Calculated properties

Within r2SCAN+rVV10, an unsupported 6-cation-layer (001) slab cleaved from ferroelectric o-Hf₀.₅Zr₀.₅O₂ (Pca21) (polar axis c, Hf and Zr in alternate planes, with 2 × (O replaced by NH) on each face per 26 Å² cell, faces named by its polarization as cut) (remark: not checked against measurements; the film left that phase as it relaxed, and what it became depends on the search) is found to have a mean bond length in cation layer 1 (counted from the polarization's positive face) of 2.078 Å, a mean bond length in cation layer 2 (counted from the polarization's positive face) of 2.136 Å, a mean bond length in cation layer 3 (counted from the polarization's positive face) of 2.130 Å, a mean bond length in cation layer 4 (counted from the polarization's positive face) of 2.129 Å, a mean bond length in cation layer 5 (counted from the polarization's positive face) of 2.136 Å and a mean bond length in cation layer 6 (counted from the polarization's positive face) of 2.078 Å.
the gas-phase reaction WCp(CO)2(NO) → W(CO)2(NO) + Cp was studied in a collision-limit estimate on PBE0-D3(BJ) (remark: not checked against measurements), where its log10 of an upper bound on the high-pressure rate constant in s⁻¹ (200 °C) equals -39.1, its log10 of an upper bound on the high-pressure rate constant in s⁻¹ (300 °C) equals -28.6 and its log10 of an upper bound on the high-pressure rate constant in s⁻¹ (400 °C) equals -21.2.
The etch step (*Ge)2GeF2 + H2O(g) → (*Ge)GeF2(OH) + *GeH (H2O breaking the Ge-Ge back bond; once the site has reacted with 1 HF) on Ge(100)-2×1 with the dangling bond of every dimer atom saturated by one H (1.28 nm² cell) was studied in r2SCAN+rVV10, where its zero-point correction to the activation barrier (from the adsorbed state) equals -0.12 eV, its zero-point correction to the transition-state energy (relative to the separated reactants) equals -0.06 eV, its zero-point correction to the adsorption energy before reaction equals 0.06 eV and its zero-point correction to the reaction energy (from the separated reactants to the product) equals -0.02 eV.
Within DFT (PBEsol), the Bᵢ defect in titanium silicide (TiSi) in Pnma (remark: not checked against measurements) is found to have a formation energy relative to that of B's most stable site (extreme Ti-rich limit, where a native defect costs no energy) of 2.91 eV, a formation energy relative to that of B's most stable site (extreme Si-rich limit, where a native defect costs no energy) of 0.24 eV and a formation energy relative to that of B's most stable site (chemical potentials midway between their two extremes) of 1.25 eV.
Within optB88-vdW on rev-vdW-DF2 geometries, an ordered monolayer of C6H6O (R-OH → RO* + H*, R = phenyl, H* on a surface anion) on bare Cu2O(111) (remark: this kind of calculation missed its lab check; a non-stoichiometric surface may be more stable; at one density or more, not every molecule is bonded to the surface; at one density or more, protons moved, so the layer isn't quite the equation's product; at one density or more, includes a rearrangement of the surface) is found to have a packing density with the lowest energy per molecule (out of 3.23 and 4.84) of 3.23 molecules/nm².
Ge-doped t-ZrO₂ (P42/nmc) at 12.5% of cation sites, with dopants filling successive neighbouring cation planes perpendicular to the polar-phase c axis (stress-free, Zr28Ge4O64 cell) was studied in DFT (LDA) (remark: the same calculation in r2SCAN+rVV10 missed its lab check), where its mean static permittivity (at fixed strain) equals 29.9, its lowest principal static permittivity (at fixed strain) equals 22.2, its middle principal static permittivity (at fixed strain) equals 33.2 and its highest principal static permittivity (at fixed strain) equals 34.5.
Within scalar-relativistic PBE0, an isolated pair of neutral B and Re atoms (lowest electronic state found, head-on collision, by centre-of-mass energy) (remark: not checked against measurements; lacks spin-orbit coupling, which matters here) is found to have a distance of closest approach (at 1 eV) of 1.410 Å, a distance of closest approach (at 3 eV) of 1.351 Å, a distance of closest approach (at 10 eV) of 1.223 Å, a distance of closest approach (at 30 eV) of 1.049 Å, a distance of closest approach (at 100 eV) of 0.820 Å and a distance of closest approach (at 300 eV) of 0.615 Å.
the aqueous half-reaction [CrF4(H2O)2]⁻ + e⁻ ⇌ [CrF4]²⁻ + 2 H2O was studied in ωB97M-V/C-PCM//B3LYP-D4 with no outer waters and a literature proton hydration energy (remark: the same calculation in ωB97M-V/SMD missed its lab check), where its standard reduction potential vs SHE equals -1.13 V.